Simulation summary

With GGA-PBEsol, we obtain for the band of the bend of CH bonded to two C and Ru (mixed with the C-C stretch of CH3 bonded to C; C-C stretch of CH2 bonded to C and Ru; the higher in wavenumber of 2 such; one mode per cell) at the reacting site after the step O-H* + Ru(EtCp)(dmpd) → O-Ru(dmpd)* + EtCpH (dmpd = 2,4-dimethylpentadienyl) on hydroxylated α-cristobalite SiO$_{2}$(101) (single silanols, 4.9 OH/nm²) (1.6 nm² cell) (remark: such values missed their lab check in r2SCAN+rVV10; the product may have lower forms) a band position (harmonic approximation) of 1172 1/cm.